When AlSc2Y3N6 (space group P3m1) (ordered, space group P3m1, 21% unlike pairs) is calculated with PET-MAD-S 1.6 (machine-learned potential), the E_rel (reference: P3m1 ordering, 29% unlike pairs) is 4.381 meV per atom.